First-principles data

r2SCAN+D3(BJ) gives RbCuTe in P4/nmm (+1% biaxial strain in the (001) plane) an average volume per atom of 29 Å3/atom.